{"formula": "RbKCd2As2", "sg": "P-3m1", "xc": "GGA-PBEsol", "heat of formation [eV per atom]": -0.37}
{"formula": "Al2CO (aluminium monoxycarbide)", "sg": "R-3m", "case": "at 12 GPa", "xc": "WC", "volume [Å3/atom]": 9.5}
{"formula": "BaSrCu2Ga2", "sg": "P-3m1", "xc": "MACE-MPA-0 (machine-learned potential)", "single-crystal elastic constant C44 [GPa]": 21.31, "Poisson's ratio νH in the Hill approximation": 0.316, "vL (polycrystal) [km/s]": 3.327, "S-wave velocity of the polycrystalline material [km/s]": 1.726, "θD from the mean sound velocity [K]": 193.7}
{"formula": "HfPtSSe3", "sg": "P3m1", "case": "+4.5% biaxial strain in the (0001) plane, other dimensions held", "xc": "rVV10", "remark": "without LO-TO splitting", "highest Γ-point phonon frequency [cm⁻¹]": 256}